Computed values

We ran PBEsol on Nb2TaVGe2 (#71) (on the lattice of Zr2TaVGe2) and found that its Debye temperature (elastic) is 323.6 K. We ran r2SCAN on Ca2InSbO6 (#146) and found that its Debye temperature (elastic) is 509.1 K. We ran PBEsol on Al5PAs3Sb (#44) (on the lattice of Ga5PAs3Sb) and found that its Debye temperature (elastic) is 373.4 K. When Ta2CrOs (#123) is calculated with HISS, the Debye temperature (elastic) is 403.6 K. We ran SevenNet-0 (machine-learned potential) on NbNiSi (#74) and found that its Debye temperature (elastic) is 422.6 K. When Sr2AsCl (#166) is calculated with LDA, the Debye temperature (elastic) is 253.9 K. When Na2MgGeS4 (I-42m) is calculated with PBEsol, the Debye temperature (elastic) is 283.2 K. We ran PET-OMat-S (machine-learned potential) on TiPtSi (#186) and found that its Debye temperature (elastic) is 335.5 K. When Na3VTe4 (#160) is calculated with r2SCAN, the Debye temperature (elastic) is 85.17 K. When Ti2ZrTaW4Si4 (#38) is calculated with PBEsol, the Debye temperature (elastic) is 439.6 K. We ran PBEsol on Hf2Se3 (#12) and found that its Debye temperature (elastic) is 267.4 K. When tritin tetroxide (#55) is calculated with PBEsol, the Debye temperature (elastic) is 257.1 K.